Simulation summary

* amorphous SiO2 with 4.1 OH/nm², reaction O-H* + RuO4 → O-RuO3(OH)* at a full inhibitor layer of butyl(dimethylamino)dimethylsilane (bound by SiMe2(nBu)(NMe2) + H* → SiC6H15* + C2H7N; 2.1 per nm²), 1.45 nm² cell: HSE06-D3(BJ)//r2SCAN+rVV10 (remark: not checked against measurements; one patch of a glass that a learned potential made; the slab has a lower form) transition-state energy relative to the separated reactants 1.12 eV, E_a from the adsorbed state 1.76 eV, ΔE_TS, inhibited minus uninhibited surface, each at its best site 0.32 eV, final-state energy with products adsorbed, relative to reactants at infinite separation 0.88 eV
* Ru (space group P63/mmc), Cu substituting for Ru at the I2 intrinsic stacking fault on (0001): RPBE on r2SCAN geometries (remark: not checked against measurements; the reference site may not be converged) segregation energy at the site closest to the fault plane (negative = bound) -0.350 eV
* monoclinic HfO2 (space group P21/c), point defect C_i, charge +1, spin 1/2, about C1 symmetry, nucleus: Hf with 7 O at 2.05 to 2.34 Å and 1 C at 2.32 Å, 2.32 Å from the atom with the most spin: hybrid DFT (HSE06) Voronoi atomic spin population ρ -0.007 electrons, atomic p spin population ρ_p (PAW sphere) -0.001 electrons, d-orbital spin population in the atom's PAW sphere -0.008 electrons
* Rh (space group Fm-3m), point defect Ir_Rh: RPBE on r2SCAN geometries (remark: not checked against measurements) Ir defect formation energy (reference: elemental bulk Ir) -0.07 eV
* wurtzite GaN (space group P63mc), interstitial H, charge +1, C3v symmetry, local vibrational mode: the 2nd highest of 2, mostly of atoms other than the defect's H, 2-fold degenerate, in a phonon gap: DFT (r2SCAN) fractional contribution to the kinetic energy of the mode from one nitrogen atom located 1.01 Å from the defect hydrogen 0.36, fractional contribution to the mode kinetic energy from a N atom in the neighbourhood of the defect 0.34, mode kinetic energy fraction on the defect H 0.02
* aqueous cleavage of the In-N bond of [In(OH)3-NH2]⁻ (a cluster model of InN in an alkali) by water, 3 further explicit waters, in pure water, hydrolysis: LC-ωPBE-D3(BJ)/SMD//B3LYP-D4 (remark: this method missed its lab check; includes the metal's uptake of water; the metal may hold too few waters) reactant-complex free energy at 25 °C, referenced to the free reactants -59.0 kJ/mol, Gibbs energy of activation Δ‡G from separated reactants (indium–nitrogen bond cleavage, T = 25 °C) -30.4 kJ/mol, Gibbs free energy of the product complex relative to the separated reactants at 25 °C -35.7 kJ/mol
* GaN (wurtzite), In content 33.3% of cation sites, stress-free, one quasi-random Ga32In16N48 cell, lowest unconstrained path found for polarization reversal in 48 formula units: HSE06 on r2SCAN+rVV10 geometries theoretical E_g (at the transition state) 1.99 eV
* monoclinic (P21/c) ZrO2 with Gd on 3.12% of the cation sites, Sc on 3.12% of the cation sites and compensating vacancies on 1.56% of the O sites, stress-free, one quasi-random Zr30GdScO63 cell: HSE06 on r2SCAN+rVV10 geometries (remark: not checked against measurements; 4f levels left out) highest occupied level relative to that of the polar Pca2_1 phase, aligned at the anions -0.03 eV, CBM relative to the polar Pca21 phase's CBM, anion-aligned 0.14 eV
* amorphous phase of Si2N2O, one Kr atom, at one cell's lowest site, centred 2.52 Å from the nearest atom of the undisturbed glass, closest contact Kr to O 2.74 Å: rev-vdW-DF2 on r2SCAN+rVV10 geometries (remark: not checked against measurements; a learned potential made the glass) E_sol (vs. free gas, < 0 if bound) 1.05 eV
* perovskite CaTiO3, (110) film at +2% biaxial strain, space group Pna21, pseudocubic axes a ≤ b: DFT-LDA (remark: not checked against measurements) mean polar off-centring of titanium along the a axis 0.000 Å, b component of the average Ti polar displacement 0.000 Å, site-averaged Ti polar displacement δ_c 0.077 Å
* the aqueous equilibrium [Co(H2O)6]²⁺ + NO2⁻ ⇌ [Co(NO2)(H2O)4]⁺ + 2 H2O, ligand, in any protonation state: nitrite: ωB97M-V/SMD//B3LYP-D4 with no outer waters (remark: this method missed its lab check; the method's mean absolute error on like measurements is 8.1 log units) decadic logarithm of the complexation constant at 25 °C 4.6, standard Gibbs free energy change for the reaction at 25 °C -26.5 kJ/mol
* polar Pca2_1 ZrO2(001) slab between the Zr faces of two ZrN(111) electrodes shorted together, 8 cation planes thick, rock-salt ZrN strained to fit the film, abrupt single-domain model, polarization counted from cubic fluorite: r2SCAN+rVV10 (remark: the same calculation in HSE06 missed its lab check; the electrode is strained by up to 6.2%; a band edge is near the Fermi level in r2SCAN+rVV10, so carriers may spill into the film) electron SBH at the interface on the tail side of the polarization vector 0.68 eV, n-type Schottky barrier with polarisation pointing towards the interface 0.29 eV, depth of the valence-band maximum below the electrode Fermi level (P away from the interface) 3.73 eV, φ_Bp at the interface where P points from the film into the electrode 4.13 eV
* gas-phase ion-pair formation e⁻ + Si(SiMe3)F3 → SiF3⁻ + SiMe3⁺ + e⁻: B2GP-PLYP-D3(BJ)//ωB97X-D3(BJ) (remark: not checked against measurements) 0 K thermochemical threshold energy 7.56 eV
* ThCr2Si2-type ScCo2Si2, r2SCAN structure: DFT (PBEsol) product of bulk resistivity and electron mean free path for current along a, with constant mean free path 16.8 ×10⁻¹⁶ Ω m², ρ₀λ product along c (constant mean free path approximation) 10.3 ×10⁻¹⁶ Ω m², ρλ (constant λ, from direction-averaged σ) 13.9 ×10⁻¹⁶ Ω m²
* amorphous Ga-Zn mixed oxide with a molar Ga-to-Zn ratio of 5:1, O atom (neighbours Ga at 1.91 Å (which has 5 O), Ga at 1.92 Å (5 O), Zn at 2.02 Å (5 O); 2.94 Å from the defect) at an O vacancy (charge 0; the missing O was bonded to 2 Ga and 2 Zn; nearest metals Ga at 1.5 Å, Ga at 1.7 Å, Zn at 2.5 Å, Zn at 2.6 Å and Ga at 3.3 Å): DFT (r2SCAN) (remark: such values missed their lab check; a learned potential made the glass) oxygen-17 quadrupolar coupling C_Q -2.29 MHz, asymmetry η_Q of the quadrupole coupling tensor 0.23
* CH2CNHC on the (0001) surface of cobalt: r2SCAN+rVV10//rev-vdW-DF2 (remark: the same calculation in rev-vdW-DF2 missed its lab check) formation energy w.r.t. CH4(g) + NH3(g) + H2(g) 5.01 eV